MgGeN2 (R-3m, rhombohedral) (+3% biaxial strain in the (0001) plane) was studied in GGA-PBEsol, where its bulk modulus B0 equals 155 GPa. CaGaSiH (P3m1, trigonal) was studied in GGA-PBEsol, where its bulk modulus B0 equals 59 GPa.